At the DFT (r2SCAN) level, AgIn4LiSn2Sr2 (Amm2) ((1,1) superlattice) shows a DOS near EF (about ±0.4 eV) of 0.216 states/eV per atom.